First-principles data

gallium selenide (GaSe), 2D sheet, bilayer, one layer rotated by 180°, Se directly above Ga / PBE+D3(BJ) / electron affinity (EA): 4.0 eV
ZrNbTi2Ge4 (space group Pmmm), 1 + 1 superlattice / PBEsol / DOS near EF (about ±0.4 eV): 0.556 states/eV per atom
Al₄CoCu₂Ni (space group P4/mmm), 2/2 SL / PBE / ΔEf: -0.4 eV per atom
C₄HfNbTa₂V₂ (space group Pc), 2/2 SL / MACE-MPA-0 (machine-learned potential) / atomic volume: 12 Å3/atom